First-principles data

[PBEsol] tetragonal GeSi9 (space group I-4m2): mean atomic volume = 20.3 A^3/atom
[rev-vdW-DF2] SnS, two-dimensional crystal: CBM depth below vacuum = 3.14 eV
[PBEsol] orthorhombic YRbOTe (space group Pmm2), (001)-plane biaxial strain: -2.25% (remark: without LO-TO splitting): highest-frequency Γ mode without LO–TO splitting = 415 cm⁻¹
[PBE] cubic ReMnSr2O6 (space group Fm-3m) (remark: doubtful): D(E) averaged from about 0.2 eV below to about 0.2 eV above EF = 0.370 states/eV per atom, spin polarization ratio near the Fermi energy = -16.08 %, maximum atom-resolved spin moment = 2.971 Bohr magnetons